YNbNi2Sn2 (R3m) / r2SCAN / a: 4.323 Å / c: 21.67 Å / mass per unit volume: 7.623 g cm⁻³ / mean nearest-neighbour (NN) spacing: 2.552 Å
tetragonal CoAg2Cu2 (I4/mmm, tetragonal) / LDA / near-Fermi-level density of states (DOS, window half-width ≈ 0.2 eV): 0.788 states/eV per atom / spin polarisation near the Fermi level: -64.22 % / G_VRH: 49.02 GPa / VRH-averaged elastic modulus E: 134.3 GPa / C11: 250.6 GPa / C12: 114.1 GPa
C3I3N3 (R-3c), at 4.5 GPa / r2SCAN+D3(BJ) / electron band mass: 0.83 m_0
hexagonal VTe2 (P6_3mc, hexagonal), at 2 GPa / PBEsol+DMFT / largest lasting magnetic moment of any d shell in the paramagnetic regime: 0.848 μ_B / maximum short-time (τ = 0) d-shell moment: 2.088 μ_B / quasiparticle mass enhancement factor m*/m_b: 1.801
tetragonal Y2GaAl (P4/mmm, tetragonal) / PET-OMat-S (machine-learned potential) (remark: without LO-TO splitting) / highest optical phonon frequency at Γ: 225 1/cm
PtCd3 (I4/mmm) / r2SCAN+SOC / volume: 18 Å^3/atom
tetragonal MnPt3Ni4 (P4/mmm, tetragonal), -1% biaxial strain in the (001) plane / PBEsol (remark: not the ground state) / a: 2.658 Å / c: 14.12 Å / mass per unit volume: 14.56 g cm⁻³ / mean nearest-neighbour (NN) spacing: 2.559 Å / shortest Pt–neighbor distance in the first coordination shell: 2.599 Å / longest Pt–neighbour distance in the first coordination sphere: 2.658 Å
CH3F2NOS (P-1), at 1 GPa / r2SCAN+D4 / electron band mass: 1.07 m_0